Q: What does r²SCAN give for BaSeF [No. 64]?
A: The bulk modulus B0 is 48 GPa.

Q: What does r²SCAN+U give for CrIrO₄ [No. 65]?
A: The bulk modulus B0 is 246 GPa.

Task: estimate the r²SCAN+rVV10 result for SnGeSi2 [I-42d].
Answer: bulk modulus B0 75 GPa

Task: estimate the r²SCAN result for YFeSi₃ [No. 107].
Answer: bulk modulus B0 128 GPa

Q: What does r²SCAN give for CuAl7W12O48 [P1]?
A: The bulk modulus B0 is 33 GPa.

Q: What does r²SCAN give for Ca2Rh2Zn [Immm]?
A: The bulk modulus B0 is 82 GPa.

Task: estimate the r²SCAN+rVV10 result for Sc₆WO₁₂ [No. 148].
Answer: bulk modulus B0 185 GPa

Task: estimate the r²SCAN result for W₈Cr [No. 139].
Answer: bulk modulus B0 313 GPa